Ca2GeSe4 [P21/m]; DFT-HSE06; mean distance from the Ca site to its 11 nearest neighbours: 3.380 Å